Simulation summary

Q: What does PET-OMat-S (machine-learned potential) give for hexagonal HfMoN$_3$Zr (space group #186)?
A: The wavenumber of the lowest-lying optical phonon at the Brillouin zone centre (negative if imaginary) is 56.79 cm^-1.